{"compound": "fully OH-capped Si(111) (1:1 ratio of OH to top-layer Si)", "system": "etch step (*Si)3Si(OH) + HF(g) + H2O(g) → (*Si)3SiF + H2O(g) + H2O(g) (HF replacing OH, with H2O as the proton's relay), lateral cell size: 1.15 nm²", "method": "RPBE//r2SCAN+rVV10", "remark": "not checked against measurements", "simultaneous adsorption energy of both reactant molecules (below zero when bound) [eV]": -0.82, "E_rxn (non-interacting products minus non-interacting reactants) [eV]": -0.37, "energy change on forming the adsorbed products from the separated reactants [eV]": -0.84, "energy change on desorption of both gaseous product molecules [eV]": 0.47}
{"compound": "α-cristobalite SiO₂(101) at a single-silanol coverage of 4.9 groups/nm²", "system": "etch step (*O)SiF3 + HCl(g) + H2O(g) → *OH + H2O(g) + SiClF3(g) (HCl breaking the last Si-O back bond, with H2O as the proton's relay; once the site has reacted with 2 HF), lateral cell size: 1.63 nm²", "method": "rev-vdW-DF2//r2SCAN+rVV10", "remark": "not checked against measurements; a proton is already shared or passed in the adsorbed state", "simultaneous adsorption energy of both reactant molecules (below zero when bound) [eV]": -1.12}